{"formula": "3C-SiC", "case": "Si-vacancy-assisted migration of Si-site N, path: the lowest for long-range travel, charge -1", "xc": "DFT (r2SCAN)", "remark": "a rival form or path lies close; not checked against measurements", "migration volume (positive if pressure raises the barrier) [Å³]": 9.2, "slope of the migration barrier with tensile biaxial strain in the (001) plane (minimum over orientations) [meV/%]": -238, "slope of the migration barrier with tensile biaxial strain in the (001) plane (maximum over orientations) [meV/%]": -88, "slope of the migration barrier with tensile strain under uniaxial stress along [110] (minimum over orientations) [meV/%]": -245, "slope of the migration barrier with tensile strain under uniaxial stress along [110] (maximum over orientations) [meV/%]": 151}